Calculated properties

Compound  Space group  Case  expt.  Method  Remark  Result
Ti2Fe3Ge2  R3m  Pt on the Fe site (site 2 of 3), on 1 of 12 sublattice sites  -  GGA-PBEsol  -  near-Fermi-level density of states (DOS, window half-width ≈ 0.4 eV) 0.829 states/eV per atom; spin polarization near the Fermi level -39.76 %; total magnetization of the cell 4.795 μ_B; maximum atom-resolved spin moment 1.000 μ_B
Ti4AuZnC2  P-6m2  (11-20) face, 7.6-Å-thick slab  -  r²SCAN+SOC  -  near-Fermi-level density of states (DOS, window half-width ≈ 0.2 eV) 0.617 states/eV per atom
Pd3Cu2  P4/mmm  (101) face, 10.8-Å-thick slab  -  GGA-PBEsol  doubtful  near-Fermi-level density of states (DOS, window half-width ≈ 0.2 eV) 1.011 states/eV per atom
Cs2TlRhCl6  Fm-3m  Te on the Cl site, on 1 of 24 sublattice sites  -  SOGGA11-X  -  theoretical widest band gap in the vicinity of the Fermi level 2.962 eV; theoretical HOMO-LUMO energy gap ΔEHL 2.962 eV; total magnetization of the cell 1 μ_B; maximum atom-resolved spin moment 0.582 μ_B
Au8Sb  I4/mmm  (110) face, 12.6-Å-thick slab  -  GGA-PBEsol  -  near-Fermi-level density of states (DOS, window half-width ≈ 0.2 eV) 0.393 states/eV per atom
CuIn2PSe2  I-4m2  (100) face, 4.1-Å-thick slab  -  r²SCAN  -  ⟨dNN⟩ 2.445 Å; distance between the top and bottom atomic planes of the slab 4.547 Å; min. internuclear distance 2.390 Å
Mg2Ni3P  P63/mmc  (10-10) surface, 8.5 Å film  -  r²SCAN  -  vacuum work function 4.1 eV
In5NP3As  R3m  -  -  rSCAN  doubtful: it includes the strain energy of another functional's geometry  E_f -0.2 eV atom⁻¹
Ti2Sn  P63/mmc  (10-10) face, 8.1-Å-thick slab  -  r²SCAN  -  theoretical band gap 0.0 eV
β-Mn3Al9Si  -  Cd on the Al site (13-fold site), on 1 of 18 sublattice sites  -  GGA-PBEsol  doubtful: the moment doesn't fit the electron count, so bands are partly filled on this k-mesh  total magnetization of the cell 4.027 μ_B; maximum atom-resolved spin moment 1.194 μ_B
Ga2AlP3  Pm  neutral Al vacancy (site 1 of 2), 24-atom cell, from the pure elements  -  mBEEF  doubtful: it includes the strain energy of another functional's geometry  E_f 5.4 eV
In3Te  Pnma  (001) face, 12.9-Å-thick slab  -  HSE  doubtful: it includes the strain energy of another functional's geometry  surface energy 0.2 J m-2
NbTi3O8  Pmm2  neutral vacancy on the Ti sublattice (site 3 of 3), supercell of 24 atoms  -  HSE  -  near-Fermi-level density of states (DOS, window half-width ≈ 0.4 eV) 0.108 states/eV per atom
Sc2Se3  P21/m  (010) surface, 3.8 Å film  -  r²SCAN+D3(BJ)-ATM  -  surface energy 0.6 J m-2
orthorhombic SrSnO3  Pnma  Na on the Sr site, on 1 of 8 sublattice sites  undoped SrSnO3 (Pnma): band gap = 3.93 eV  PBEsol+D3  -  theoretical widest band gap in the vicinity of the Fermi level 1.824 eV; theoretical HOMO-LUMO energy gap ΔEHL 0.000 eV
Ta5Mo  Cmmm  -  -  GGA-PBEsol  -  average volume per atom 17 Å³ per atom